Simulation summary

[optB88-vdW on rev-vdW-DF2 geometries] bare Cu(111), ordered monolayer of the carboxylic acid C13H26O2 (R-COOH → RCOO* + ½ H2, R = dodecyl), 3.64 molecules per nm², 1 per cell (remark: not checked against measurements): ΔE_rxn per molecule (vs uncoated surface + gas, negative if favourable) = -2.01 eV
[BEEF-vdW on rev-vdW-DF2 geometries] hydroxylated α-Al2O3(0001) (15.3 bridging OH/nm²), ordered monolayer of the aminosilane C22H49NSi (O-H* + R-SiMe2(NMe2) → O-SiMe2R* + HNMe2, R = octadecyl), 3.41 molecules per nm², 2 per cell (remark: not checked against measurements): ΔE_rxn per molecule (vs uncoated surface + gas, negative if favourable) = -0.03 eV
[rev-vdW-DF2] clean (101) facet of anatase-phase TiO2, ordered monolayer of the phosphonic acid C11H25O4P (R-PO(OH)2 → RPO3H* + H*, R = 11-hydroxyundecyl, H* on a surface anion), 3.45 molecules per nm², 2 per cell (remark: not checked against measurements): ΔE_rxn per molecule (vs uncoated surface + gas, negative if favourable) = -3.06 eV, monolayer formation energy per unit area from the uncoated surface and the gas (negative if favourable) = -10.5 eV/nm²
[r2SCAN+rVV10 on rev-vdW-DF2 geometries] bare monoclinic HfO2(001), ordered monolayer of the phosphonic acid C12H11O3P (R-PO(OH)2 → RPO3H* + H*, R = biphenyl-4-yl, H* on a surface anion), 3.79 molecules per nm², 2 per cell (remark: not checked against measurements; includes a rearrangement of the surface): ΔE_rxn per molecule (vs uncoated surface + gas, negative if favourable) = -4.48 eV
[BEEF-vdW on rev-vdW-DF2 geometries] β-Si3N4(0001) with 6.0 OH and 6.0 NH per nm², ordered monolayer of the silanetriol C12H12O3Si (O-H* + R-Si(OH)3 → O-Si(OH)2R* + H2O, R = biphenyl-4-yl), 2 molecules per nm², 1 per cell (remark: not checked against measurements; the silanes aren't cross-linked): ΔE_rxn per molecule (vs uncoated surface + gas, negative if favourable) = -1.16 eV
[BEEF-vdW on rev-vdW-DF2 geometries] clean tungsten (110) surface, ordered monolayer of the phosphonic acid C6H7O3P (R-PO(OH)2 → RPO3H* + ½ H2, R = phenyl), 4.04 molecules per nm², 2 per cell (remark: not checked against measurements): ΔE_rxn per molecule (vs uncoated surface + gas, negative if favourable) = -2.51 eV, bare-substrate work function = 5.07 eV
[BEEF-vdW on rev-vdW-DF2 geometries] clean ruthenium (0001) surface, ordered monolayer of the thiol C7H8S (R-SH → RS* + ½ H2, R = benzyl), 3.97 molecules per nm², 2 per cell (remark: not checked against measurements): ΔE_rxn per molecule (vs uncoated surface + gas, negative if favourable) = -1.96 eV, bare-substrate work function = 5.24 eV
[r2SCAN+rVV10 on rev-vdW-DF2 geometries] clean cobalt (0001) surface, ordered monolayer of the carboxylic acid C13H26O2 (R-COOH → RCOO* + ½ H2, R = dodecyl), 5.44 molecules per nm², 2 per cell (remark: not checked against measurements): ΔE_rxn per molecule (vs uncoated surface + gas, negative if favourable) = -2.05 eV, bare-substrate work function = 5.12 eV